{"formula": "CaMn3Ga4O12", "sg": "Im-3", "xc": "r2SCAN+U", "L*": 43, "CIE a*": -1, "CIELAB b*": -7, "CIELAB chroma C*": 7}
{"formula": "TaCoRuGa", "sg": "F-43m, cubic", "xc": "DFT-r2SCAN", "L*": 74, "CIE a*": 0.00, "CIELAB b*": -3, "CIELAB chroma C*": 3}
{"formula": "SrPt2Ga4", "sg": "Pnma, orthorhombic", "xc": "DFT-r2SCAN", "DOS at E_F with SOC [per eV per atom]": 0.37}
{"formula": "MgSb3", "sg": "Pmm2, orthorhombic", "xc": "r2SCAN+rVV10", "electric field gradient V_zz at Mg [×10²¹ V/m²]": 0.78, "EFG asymmetry parameter η at the Mg site": 0.54, "magnitude of C_Q(Mg) [MHz]": 3.74, "highest Mg NQR frequency [MHz]": 1.07}
{"formula": "Ni3Si2", "sg": "Pnma", "xc": "DFT-r2SCAN", "real part ε_1 of the complex permittivity for 633 nm light": -5.0, "Im(ε) at 633 nm": 15}
{"formula": "BaIr3Zn2", "sg": "P6/mmm, hexagonal", "xc": "DFT-r2SCAN", "C11 [GPa]": 192, "C12 [GPa]": 152, "C13 [GPa]": 103, "C33 [GPa]": 248, "C44 [GPa]": 63.2}
{"formula": "Sc2PtZn16", "sg": "R3m", "xc": "DFT-r2SCAN", "resistivity–mean free path product along the worst axis [×10⁻¹⁶ Ω m²]": 23.0}
{"formula": "Sm3Ru", "sg": "Pnma, orthorhombic", "xc": "DFT-r2SCAN", "bare intraband plasma frequency ħω_p [eV]": 1.90, "lowest principal unscreened plasma frequency [eV]": 1.76, "lowest bulk plasmon energy [eV]": 12.39, "solar absorptivity of the opaque material [%]": 41, "luminous transmittance T_lum for a 10 nm thin film [%]": 19, "energy width ΔE of the hyperbolic window [eV]": 0.00}
{"formula": "C8H16N2O6S", "sg": "C2/c", "xc": "r2SCAN+rVV10 shifted to the HSE06 gap", "principal refractive index at 589 nm (4° from a)": 1.54, "refractive index n_b at 589 nm": 1.83, "n(589 nm) nearly ⊥ ab": 1.89}
{"formula": "Cs5RuO4F2", "sg": "Amm2, orthorhombic", "xc": "r2SCAN+rVV10", "hole effective mass along c [m₀]": 5.2, "hole eff. mass (b direction) [m₀]": 32}
{"formula": "CaZn2Ti2O7", "sg": "Imm2, orthorhombic", "xc": "r2SCAN with spin–orbit coupling", "SOC-corrected r2SCAN band gap [eV]": 3.06}
{"formula": "Ba7Al13", "sg": "P-3m1", "xc": "DFT-r2SCAN", "nearest-neighbour spacing d(Al–Al) [Å]": 2.70, "minimum Ba–Al interatomic distance [Å]": 3.49}